First-principles data

| formula | system | theory | remark | result |
|---|---|---|---|---|
| slab model of the antipolar orthorhombic Pbca Hf0.5Zr0.5O2 (100) surface (free-standing, 5 cation layers) | clean slab, Hf and Zr on alternating planes, indexed to a 10.0 × 5.2 × 5.1 Å bulk cell | one-shot HSE06 on r2SCAN+rVV10 orbitals and geometries | not checked against measurements | surface energy per unit area (mean of both faces) 1.93 J/m²; total energy relative to the bulk m-phase (P21/c) 692.4 meV per cation; relative energy of the parent bulk polymorph, referenced to bulk monoclinic P21/c 54.8 meV per cation |
| freestanding (100)-oriented tetragonal ZrO2 (P42/nmc) thin film with a thickness of 8 cation layers | orientation given for a 3.6 × 3.6 × 5.2 Å bulk cell, each surface with 1 NH in place of 1 O per 37 Å² | PBEsol on r2SCAN+rVV10 geometries | not checked against measurements; it may have no barrier to the lower form; only metastable | surface energy per unit area (mean of both faces, relative to the crystal and free NH3 and H2O at 0 K) 1.85 J/m²; relative energy (references: monoclinic P21/c bulk, free NH3 and free H2O, 0 K) 618.8 meV per cation |
| substrate-free HfO2 film with a thickness of 2 cation layers, cut parallel to the (001) plane of the polar Pca21 crystal | c-axis polarization, per 26 Å² cell: 1 extra OH⁻ on the positive side, 1 extra H⁺ on the negative side | r2SCAN on r2SCAN+rVV10 geometries | not checked against measurements | surface energy per unit area (mean of both faces, relative to the crystal and free H2O at 0 K) 1.24 J/m²; E − E_ref (ref.: bulk monoclinic P21/c with isolated H2O at 0 K) 1076.2 meV per cation; relative energy of the parent bulk polymorph, referenced to bulk monoclinic P21/c 61.7 meV per cation |